At the r2SCAN with HSE06 band edges level, F on S's site in BaPt2S3 in P41212 (site 8b at 0.17 0.26 0.75) (remark: further charges may be stable) shows an ε(-1/+1) − Ev of 0.92 eV and an Ec − ε(-1/+1) of 1.15 eV. At the r2SCAN level, La2Rh2CuGe3(001) in No. 38 (terminated by Ge over 2 Rh, Ge and La) shows a work function Φ of 4.6 eV. At the r2SCAN+rVV10 level, BaCuSb(10-10) in No. 194 (terminated by Cu (out of CuSb) over Sb (out of CuSb) and 2 Ba) shows a surface formation energy of 0.8 J m⁻². At the r2SCAN with HSE06 band edges level, N on S's site in Cu2ZnSiSe2S2 in C2 (in the growth that favours it most) (remark: further charges may be stable) shows a defect formation energy at mid-gap of 2.22 eV. At the r2SCAN level, Ca2PdAl3(10-10) in No. 194 (terminated by Ca2Al over 2 Al) shows a vertical relaxation of surface aluminum (negative towards the centre of the slab) of -0.04 Å and a vertical relaxation of surface calcium (negative towards the centre of the slab) of 0.09 Å. According to r2SCAN+U, SrFeP2O7(001) in No. 14 (terminated by O over Sr, from the bulk band edges) has an EA of 2.0 eV. According to r2SCAN+rVV10 with HSE06 band edges, Se vacancy in BiSb3Se6 in P21/m (site 2e at 0.59 0.25 0.91) (remark: further charges may be stable) has an E_ZPL (hole capture, initial charge 0) of 0.47 eV, a relaxation energy E_rel (hole capture, initial charge 0) of 0.32 eV, a mean phonon energy ħω for hole capture at q = 0 of 12 meV, a lower limit of the Huang-Rhys parameter for hole capture at q = 0 of 25.9 and a classical activation barrier to radiationless hole capture at a centre of charge 0 of 0.02 eV. At the r2SCAN with HSE06 band edges level, a substitutional Li impurity at the Sr site (Li_Sr) in brownmillerite-type Sr2In2O5 (remark: further charges may be stable) shows a zero-phonon energy for electron capture at a centre of charge 0 of 1.96 eV, a relaxation energy for electron capture in charge state 0 of 0.87 eV, a ⟨ħω⟩ (e⁻ capture, initial q = 0) of 45 meV, a lower bound on the HR factor for electron capture at charge 0 of 19.3, a classical barrier for nonradiative electron capture in the 0 charge state of 0.34 eV and a peak emission energy Eem for electron capture at charge 0 (if radiative) of 1.09 eV. At the HSE06 level, half-Heusler yttrium platinum antimonide(311) (terminated by Pt over Sb, from the bulk band edges) shows an ionization energy of 4.5 eV. At the HSE06 level, the Li–Zr complex (Li_Ga–Zr_Ga) in β-gallium oxide in No. 12 shows an ε(+1/+2) − Ev of 0.67 eV, an Ec − ε(+1/+2) of 3.52 eV, an ε(0/+1) − Ev of 0.79 eV, a donor ionization energy (0/+1) of 3.40 eV, an acceptor ionization energy (-1/0) of 1.19 eV and an Ec − ε(-1/0) of 2.99 eV. According to r2SCAN, Ba3Sc2O5S(001) in No. 123 (terminated by a half layer of S over Ba, from the bulk band edges) has an ionization energy of 5.1 eV. According to r2SCAN, As/Cu site exchange in copper(II) arsenate (Cu3(AsO4)2) in No. 2 (charge: 0) has a formation energy of a close antisite pair of 3.76 eV.